[PBE+D3(BJ)] Ga6Al2TeSe7 (P3m1): formation energy per atom = -0.55 eV per atom
[r²SCAN+rVV10] LaCu (No. 221): formation energy per atom = -0.11 eV per atom
[PBEsol] GeBi2Te4 (No. 119): formation energy per atom = -0.05 eV per atom [measured: GeBi2Te4 (R-3m): formation enthalpy -149.8 kJ/mol (298 K, EMF)]
[PBEsol] InGaPAs (No. 156): formation energy per atom = -0.21 eV per atom
[PBE] skutterudite PrFe4Sb12: formation energy per atom = -0.20 eV per atom
[PBE] AuAgSn8 (No. 21): formation energy per atom = 0.01 eV per atom
[PET-OMat-S (machine-learned potential)] MnPtP (F-43m): formation energy per atom = -0.28 eV per atom
[r²SCAN] ZrVC2 (No. 166) (remark: doubtful: it includes the strain energy of another functional's geometry): formation energy per atom = -0.72 eV per atom
[r²SCAN+rVV10] Sr2RuO4 (Fmmm) (remark: doubtful: it includes the strain energy of another functional's geometry): formation energy per atom = -2.42 eV per atom
[r²SCAN+D3(BJ)] Ga5P3As2 (R3m): formation energy per atom = -0.48 eV per atom
[PBE] TiCoAl2 (No. 225): formation energy per atom = -0.30 eV per atom
[PBE] 10H-ZnS: formation energy per atom = -0.82 eV per atom [measured: ZnS (phase not stated): formation enthalpy -205.6 kJ/mol (298 K)]
[PBE] Fe6AlBiN2 (Fm-3m): formation energy per atom = 0.02 eV per atom
[PBEsol] MgSnP2C2 (No. 25): formation energy per atom = 0.33 eV per atom
[SevenNet-0 (machine-learned potential)] Bi4PO4Br (C2/m): formation energy per atom = -0.93 eV per atom
[PBE] NdY3Co16B4 (No. 191): formation energy per atom = -0.28 eV per atom
[MACE-MPA-0 (machine-learned potential)] InBN2 (No. 187) (remark: doubtful: it includes the strain energy of another functional's geometry): formation energy per atom = 1.23 eV per atom
[PET-OMat-S (machine-learned potential)] C5SiN8 (No. 82): formation energy per atom = 0.42 eV per atom
[revTPSS] CsCl-type MnHg (remark: doubtful: it includes the strain energy of another functional's geometry): formation energy per atom = 0.18 eV per atom [measured: formation enthalpy -1 kcal/mol]
[r²SCAN] HfTaN2 (No. 164): formation energy per atom = -1.22 eV per atom
[MACE-MPA-0 (machine-learned potential)] AgP3 (No. 221): formation energy per atom = 0.71 eV per atom [measured: AgP3 (phase not stated): formation enthalpy -16.6 kcal/mol (298 K)]
[PBE] CSi5 (No. 44): formation energy per atom = 0.13 eV per atom
[PET-OMAD-S (machine-learned potential)] AgCuSe (No. 129): formation energy per atom = -0.04 eV per atom
[PBE+D3(BJ)] AgGaSeTe (P-6m2): formation energy per atom = 0.03 eV per atom
[PBE+D3(BJ)] Zr2SSe3 (No. 164), P-3m1 configuration, 25% heteroatomic pairs: formation energy per atom = -1.42 eV per atom
[PBEsol] InGaNAs (P3m1) (remark: doubtful: it includes the strain energy of another functional's geometry): formation energy per atom = 0.18 eV per atom
[PBEsol] Y3Sc2AlN6 (No. 10): formation energy per atom = -1.67 eV per atom
[PBE+D3(BJ)] NaGaSeTe (R3m): formation energy per atom = -0.10 eV per atom
[PBE+D3(BJ)] Al4Se3S (No. 156): formation energy per atom = -0.71 eV per atom
[MACE-MPA-0 (machine-learned potential)] AgAu2In (F-43m): formation energy per atom = -0.09 eV per atom
[r²SCAN] Nb3HfO8 (No. 21) (remark: doubtful: it includes the strain energy of another functional's geometry): formation energy per atom = -2.96 eV per atom
[PBEsol] Pt3Zn3Ga2 (No. 25): formation energy per atom = -0.38 eV per atom